## bixbyite yttrium(III) oxide, Y-site Fe, charge +1, spin 2, on the Y site with 6 O at a mean 2.28 Å, about Ci symmetry, nucleus: Y with 6 O at 2.23 to 2.43 Å, 3.47 Å from the atom with the most spin, mean of 2 alike
DD-PBE0 on HSE06 geometries results
net spin within the atom's Voronoi cell: 0.002 electrons

## monoclinic zirconium oxide [#14], Zr-site Mo, charge 0, spin 1, about C1 symmetry, nucleus: Zr with 7 O at 2.05 to 2.28 Å, 3.43 Å from the atom with the most spin
PBEsol on HSE06 geometries results
net spin within the atom's Voronoi cell: 0.010 electrons

## diamond cubic elemental silicon, substitutional S neighboring substitutional Zn, charge +1, spin 1/2, about Cs symmetry, nucleus: Si with 4 Si at 2.36 to 2.37 Å, 3.83 Å from the atom with the most spin, mean of 2 alike
DD-PBE0 on HSE06 geometries results
remark: probably depends on the cell's size
net spin within the atom's Voronoi cell: 0.027 electrons

## monoclinic hafnium dioxide, O-site S neighboring Hf-site Ti, charge -1, spin 1/2, on the O site with 3 Hf at a mean 2.08 Å, about C1 symmetry, nucleus: Hf with 6 O at 2.04 to 2.29 Å and 1 S at 2.49 Å, 3.95 Å from the atom with the most spin
PBEsol on HSE06 geometries results
net spin within the atom's Voronoi cell: 0.013 electrons